Nb2W2S5Se3 (P3m1), neutral S vacancy (V_S) (site 5 of 5), relative to the pure elements, supercell of 36 atoms by LDA (remark: doubtful: it includes the strain energy of another functional's geometry) → formation enthalpy 4.14 eV